Formula, Space group, Case, Functional, "Closest boron–tungsten distance, charge state 0 [Å]", off-center displacement of B (charge state 0) [Å], "Closest boron–tungsten distance, charge state -1 [Å]", off-center displacement of B (charge state -1) [Å]
2H-WS2, P63/mmc, B on S's site, DD-RSH-CAM, 2.08, 0.57, 2.11, 0.54